We ran DFT-PBEsol on the (110) surface of MnKCsH6 in F-43m (6.0 Å film) and found that its E_vac − E_CBM is 2.7 eV.
When a freestanding sheet of Hf3S2Se2Te2 in C2/m (1 layer) is calculated with rev-vdW-DF2 (remark: doubtful: it includes the strain energy of another functional's geometry), the formation energy from the elements is -1.2 eV atom⁻¹.
We ran DFT-PBE on the (100) surface of RhTe2 (rhodium ditelluride) in Pnnm (13.5 Å film) (remark: doubtful: it includes the strain energy of another functional's geometry) and found that its γ_surf is 0.8 J m-2.
We ran DFT-PBE on the (11-20) surface of ordered Sn0.5Ge0.25Si0.25 in P3m1 (6.4 Å film, hydrogen-capped) and found that its E_vac − E_CBM is 3.5 eV.